DFT results

Task: estimate the mBEEF result for Al3GaN3P [Amm2, No. 38].
Answer: ΔH_f -0.93 eV/atom

Q: What does rev-vdW-DF2 give for BaMgZn2 [Amm2, No. 38] (remark: doubtful: it includes the strain energy of another functional's geometry)?
A: The ΔH_f is -0.14 eV/atom.

Q: What does MACE-MPA-0 (machine-learned potential) give for Ca2CuP2Pd [P-6m2, No. 187]?
A: The ΔH_f is -0.93 eV/atom.

Task: estimate the DFT-r2SCAN result for SnSi5As8 [Pm].
Answer: ΔH_f 0.10 eV/atom